| Crystal | Case | Functional | Remark | Result |
|---|---|---|---|---|
| NH3 coadsorbed with EtCp on Ru(10-15) (EtCp preadsorbed at 1.8 nm⁻²) | surface cell area 1.69 nm² | rev-vdW-DF2 | - | net Bader charge on the adsorbate 0.09 e; work function change on adsorption -0.25 eV; highest harmonic wavenumber of the adsorbate 3439 cm-1 |
| CH3C(CH3)NCHCH on the Al-terminated (100) surface of NiAl | - | rev-vdW-DF2 | - | net Bader charge on the adsorbate -2.18 e; work function change on adsorption (one adsorbate per 1.0 nm²) -0.98 eV; highest harmonic wavenumber of the adsorbate 3038 cm-1 |
| OH adsorbed on Ir(111) precovered with 6.8 CN per nm² | 1.03 nm² cell | rev-vdW-DF2 | the layer rearranges into a higher form than its reference, and a lower one may exist; the search may have missed a lower arrangement of the layer | net Bader charge on the adsorbate -0.29 e; work function change on adsorption 0.29 eV; highest harmonic wavenumber of the adsorbate 3353 cm-1 |
| SiH4/NiSi2(111) (Si-terminated, Si precoverage 15.6 nm⁻²) | surface cell area 1.15 nm² | rev-vdW-DF2 | - | net Bader charge on the adsorbate -0.03 e; work function change on adsorption -0.06 eV; highest harmonic wavenumber of the adsorbate 2173 cm-1 |